- Ag5F6 [C2/m], Va_Ag (q = 0) center (site 2 of 3), 33-atom supercell, Ag-rich conditions: PET-OMAD-S (machine-learned potential) formation energy E_f 0.15 eV
- InAl4N5 [I-4]: MGGAC (remark: doubtful) directionally averaged hole effective mass (harmonic mean) 0.688 m₀
- AcO6OsRb2 [Fm-3m], (110) face, 9.2 Å thick layer: SevenNet-l3i5 (machine-learned potential) surface formation energy 0.72 J/m²
- CoScSn4 [Fmmm], Rh_Co center, 1 out of 4: r²SCAN electronic density of states near the Fermi level (within about 0.4 eV) 0.472 states/eV per atom